First-principles data

- In₆Au₂Pd [Immm]: r2SCAN nearest-neighbour bond length d(Pd–In) 2.76 angstrom, nearest-neighbour bond length d(Au–In) 2.83 angstrom
- Zr₂Mg₂Sc₃ [Cmmm]: r2SCAN ⟨V_Bader⟩(Sc) 18.6 Å^3, ⟨V_Bader⟩(Mg) 24.1 Å^3, ⟨V_Bader⟩(Zr) 31.2 Å^3
- Mg2Ni4Si3 [Cmce]: r2SCAN absorption cross section per unit volume of a small sphere in water from 400 to 700 nm 20 μm²/μm³, absorption cross section per unit volume of a small sphere in water from 700 to 1350 nm 4.5 μm²/μm³
- FeYSi₃ [I4mm]: r2SCAN net magnetization 0.00 μB/atom
- BiSn₄Pd₃Ba₂ [P-4m2]: r2SCAN electronic DOS at the Fermi energy 0.45 per eV per atom
- silver(II) disulfate [P-1]: r²SCAN shifted to the HSE06 gap principal index of refraction at λ = 589 nm with vibration direction 14° from c 3.72, refractive index at 589 nm for light polarized at 45° to a 1.66, index of refraction at 589 nm along a principal axis tilted 35° from b 4.01
- CaSn₃O₁₃P₃ [P2₁/m]: r2SCAN E_f -2.19 eV/atom
- In₃RhMgY [Pmma]: r2SCAN stiffness coefficient c44 53.4 GPa, stiffness coefficient c55 44.6 GPa, stiffness coefficient c66 61.9 GPa